Calculated properties

compound & space group & method & result \\
\hline
BiZn2O2(PO4) & Pnma & r2SCAN shifted to the HSE06 gap with spin–orbit coupling & n(0) 1.93; electronic dielectric constant 3.71; n(589 nm) 1.97; long-wavelength birefringence 0.082; birefringence at a wavelength of 589 nm 0.095; Abbe number 34 \\
C10H12I4N2Pb & P21/c & r2SCAN shifted to the HSE06 gap with spin–orbit coupling & n(0) 2.18; electronic dielectric constant 4.75; n(589 nm) 2.49; long-wavelength birefringence 0.056; birefringence at a wavelength of 589 nm 0.065; optical absorption edge at 1 μm⁻¹ (direct transitions only) 1.81 eV \\
monoclinic CsRbTcO₄ & P2₁/m, monoclinic & r2SCAN shifted to the HSE06 gap & n(0) 1.81; electronic dielectric constant 3.28; n(589 nm) 1.80; long-wavelength birefringence 0.049; birefringence at a wavelength of 589 nm 0.142; optical absorption edge at 1 μm⁻¹ (direct transitions only) 1.85 eV \\
tetragonal Ba₄ZnTiTa₂O₁₂ & P4/mmm, tetragonal & r2SCAN shifted to the HSE06 gap & n(0) 2.14; electronic dielectric constant 4.59; n(589 nm) 2.20; long-wavelength birefringence 0.007; birefringence at a wavelength of 589 nm 0.008; Abbe number 25 \\